Simulation summary

compound; system; theory; remark; electric quadrupole coupling constant C_Q of the O-17 nucleus [MHz]
reduced-density amorphous InGaZnO4 (ρ = 5.53 g cm⁻³); "O atom (bonded to 1 Ga and 3 Zn; 3.12 Å from the defect) at interstitial H (charge -1; as a hydroxyl; nearest metals Zn at 2.4 Å, Zn at 2.5 Å, Zn at 2.7 Å, In at 3.2 Å and Ga at 3.3 Å)"; HSE06 on r²SCAN geometries; "such values missed their lab check; a learned potential made the glass; it may ionize in a larger cell; metals trap two of the electrons, and in HSE06 such forms are almost never as stable as charge +1; includes a lasting rearrangement of the glass"; 2.22